Simulation summary

r²SCAN gives a N-on-O substitution (5-fold site) in post-perovskite CaIrO$_{3}$ (on 1 of 18 sublattice sites) a N(E) within ~0.4 eV of E$_{F}$ of 0.299 states/eV per atom, a spin polarization P close to the Fermi level of -43.70 %, a total magnetization of the cell of 4.998 μ_B and a highest spin magnetic moment among all atomic sites of 0.482 μ_B.
BLYP predicts that a Co-on-Ni substitution (next to 2 Ag and 10 Ni) in Ni$_{7}$Ag (Fm$\bar{3}$m, No. 225) (14.3% Co doping) has a N(E) within ~0.4 eV of E$_{F}$ of 1.408 states/eV per atom, a spin polarization P close to the Fermi level of -68.74 %, a total magnetization of the cell of 4.952 μ_B and a highest spin magnetic moment among all atomic sites of 1.683 μ_B.
DFT-LDA gives a neutral O vacancy in Ag$_{5}$Pb$_{2}$O$_{6}$ (P$\bar{3}$1m, No. 162) (26-atom supercell) a N(E) within ~0.4 eV of E$_{F}$ of 0.189 states/eV per atom.
GGA-PBE gives V2TaNbO8 (Immm) a N(E) within ~0.4 eV of E$_{F}$ of 0.515 states/eV per atom, a spin polarization P close to the Fermi level of 87.53 %, a highest spin magnetic moment among all atomic sites of 1.675 μ_B and a ΔE$_{mix}$ vs. Cmmm VNbO$_{4}$ and Cmmm VTaO$_{4}$ of -0.216 meV per atom.
r²SCAN predicts that a Hf-on-Ti substitution in C54-TiSi$_{2}$ (on 1 of 12 sublattice sites) has a N(E) within ~0.4 eV of E$_{F}$ of 0.338 states/eV per atom.
DFT-LDA predicts that the WN (10$\bar{1}$0) surface (P6$_{3}$mc, No. 186) (slab thickness = 5.0 Å) (remark: doubtful) has a N(E) within ~0.4 eV of E$_{F}$ of 0.788 states/eV per atom.
GGA-PBEsol predicts that Rb substituting for Ba in BaAl4 (I4/mmm) (1 in 5) has a N(E) within ~0.4 eV of E$_{F}$ of 0.280 states/eV per atom.
rev-vdW-DF2 predicts that a neutral Nb vacancy (next to 3 S and 3 Se) in Nb2SSe3 (P3m1) (24-atom cell) (remark: doubtful) has a N(E) within ~0.4 eV of E$_{F}$ of 0.620 states/eV per atom.
revTPSS predicts that SnGe$_{2}$ (P$\bar{3}$m1, No. 164) (remark: doubtful) has a N(E) within ~0.4 eV of E$_{F}$ of 0.154 states/eV per atom.
DFT-LDA predicts that a N-on-O substitution (next to 2 Ru) in Sr$_{2}$TiRuO$_{6}$ (P4/mmm, No. 123) (on 1 of 24 sublattice sites) (remark: doubtful: the average over energy may be far from the value at the Fermi level itself, and can even change the other way) has a N(E) within ~0.4 eV of E$_{F}$ of 0.294 states/eV per atom.
r2SCAN+rVV10 gives a neutral Bi-on-Sb antisite defect in Ag$_{2}$Li$_{4}$BiSb (P4/nmm, No. 129) (32-atom supercell) a N(E) within ~0.4 eV of E$_{F}$ of 0.153 states/eV per atom.
GGA-PBEsol gives a Sn-on-Al substitution (site 3 of 7) in ordered Ta$_{0.5}$Nb$_{0.5}$Al$_{3}$ (C2/m, No. 12) (8.33% Sn doping) a N(E) within ~0.4 eV of E$_{F}$ of 0.248 states/eV per atom.
GGA-PBE gives a neutral N vacancy (next to 6 Ti) in Hf$_{2}$Ti$_{2}$CN$_{3}$ (R$\bar{3}$m, No. 166) (32-atom supercell) a N(E) within ~0.4 eV of E$_{F}$ of 0.348 states/eV per atom.
GGA-PBE predicts that a Cu-on-Ge substitution in MoGeSi (I4mm, No. 107) (11.1% Cu doping) has a N(E) within ~0.4 eV of E$_{F}$ of 0.324 states/eV per atom.
DFT-LDA predicts that a Ta-on-Ti substitution in 1T-TiSe$_{2}$ (P$\bar{3}$m1, No. 164) (-3.6% biaxial strain in the (0001) plane, 1/9 doping) has a N(E) within ~0.4 eV of E$_{F}$ of 0.388 states/eV per atom.
GGA-PBEsol predicts that a neutral Ni vacancy (site 3 of 3) in Ni$_{3}$Al$_{5}$ (P4/mmm, No. 123) (32-atom supercell) has a N(E) within ~0.4 eV of E$_{F}$ of 0.316 states/eV per atom.